formula	space group	case	functional	mean outward NN displacement Δr around the defect [Å]	maximum change in position of a host atom [Å]
hexagonal BaBe3O4	P-62c, no. 190	neutral Be-site vacancy (3-fold site), periodic cell with 64 atoms	DFT-PBE	0.219	0.219
MgCdHgSe3	P3m1	neutral Mg vacancy, 24-atom cell	DFT-r2SCAN	-0.065	0.190